Calculated properties

Compound & System & Theory & Remark & Standard deviation of the full EPR spectrum due to In, Ga and H hyperfine splittings [mT] & rms width of the whole ESR spectrum from In, Ga and H hyperfine coupling with the dominant nucleus omitted [mT] & Normalized participation ratio of the spin density (~170-atom cell) \\
\hline
amorphous InGaZnO4 with a low mass density of 4.75 g cm⁻³ & O vacancy (charge +1; the missing O was bonded to 2 In, 1 Ga and 1 Zn; nearest metals Ga at 2.1 Å, In at 2.1 Å, Zn at 2.6 Å, In at 2.6 Å and Zn at 3.5 Å) & LAK on r2SCAN geometries & not checked against measurements; a learned potential made the glass; this form is never the stable one in HSE06 & 199.4 & 30.2 & 0.068 \\